{"compound": "Rb3KZn2Pb2", "space_group": "Pm", "system": "-2.25% biaxial strain in the (001) plane, other dimensions held", "method": "r2SCAN", "directionally averaged hole effective mass (harmonic mean) [m_0]": 1.196, "strain energy Es [meV/atom]": 4.065, "average of the two in-plane principal stresses (tension taken as positive) [GPa]": -0.703}
{"compound": "MnCu5Sb", "space_group": "P4/mmm", "method": "LDA", "calculated Eg [eV]": 0.00}
{"compound": "Ga2Al4N3As3", "space_group": "Cm", "system": "+2% uniaxial strain along [010]", "method": "r2SCAN", "d_max from As to its first coordination shell [Å]": 2.482, "avg. transverse strain εT [%]": -0.589}
{"compound": "CrFe2Ni5", "space_group": "I4/mmm", "system": "(001) plane strained biaxially by -2%", "method": "PBEsol", "remark": "doubtful", "volume [Å^3/atom]": 10.5}
{"compound": "Fe5Ir", "space_group": "Amm2", "method": "SevenNet-0 (machine-learned potential)", "remark": "doubtful: it relaxed to a cell whose proportions differ from the given one's by over 8%", "volume [Å^3/atom]": 12.0}
{"compound": "TaVGe", "space_group": "Imma", "method": "r²SCAN+SOC", "volume [Å^3/atom]": 15.0}
{"compound": "ordered LaZnAl0.75In0.25", "space_group": "Pm", "system": "uniaxial strain ε = -1.5% along [100]", "method": "r2SCAN", "density of electronic states g(E) within roughly 0.4 eV on either side of the Fermi level [states/eV per atom]": 0.523, "strain energy Es [meV/atom]": 1.417, "uniaxial stress (+ tensile, − compressive) [GPa]": -1.310}
{"compound": "tin", "space_group": "Cmcm", "system": "(001) plane strained biaxially by +1.5%", "method": "PBEsol", "calculated Eg [eV]": 0.00, "experiment": "unstrained Sn (α): band gap 0.0 eV (300 K, direct)"}